Calculated properties

LiScTeSe (P3m1) was studied in r2SCAN+rVV10 shifted to the HSE06 gap, where its calculated absorption onset relative to the band gap equals 0.55 eV, its threshold energy for direct absorption of 10 per micrometer equals 2.46 eV, its 589 nm absorption coefficient due to k-conserving transitions equals 0.00 per μm and its ideal solar cell efficiency for a 0.5 μm thick absorber with direct absorption only equals 10.9 %.

Cs$_2$AuBrF$_8$ (Immm) was studied in HSE06, where its calculated band gap equals 4.25 eV.